{"formula": "4H-SiC", "case": "complex formed by a H interstitial and substitutional Ti on the Si site (H_i–Ti_Si), in its lowest form at each charge", "xc": "DD-r²SCAN", "remark": "not checked against measurements", "lowest eigenvalue of the elastic dipole tensor in charge state -1, with the Fermi level at the VBM (positive for lattice expansion) [eV]": 11.0, "middle eigenvalue of the elastic dipole tensor, charge state -1, EF at the valence band maximum (positive for lattice expansion) [eV]": 11.0, "P_max(q = -1, EF = E_VBM), largest eigenvalue of the elastic dipole tensor (positive = expansion) [eV]": 12.8}
{"formula": "α-quartz SiO2", "case": "complex formed by a Cu interstitial and substitutional Ga on the Si site (Cu_i–Ga_Si), in its lowest form at each charge", "xc": "DD-r²SCAN", "remark": "the supercell may bias an open shell's anisotropy; not checked against measurements", "lowest eigenvalue of the elastic dipole tensor in charge state +1, with the Fermi level at the VBM (positive for lattice expansion) [eV]": -0.9, "middle eigenvalue of the elastic dipole tensor, charge state +1, EF at the valence band maximum (positive for lattice expansion) [eV]": 1.9, "P_max(q = +1, EF = E_VBM), largest eigenvalue of the elastic dipole tensor (positive = expansion) [eV]": 8.8}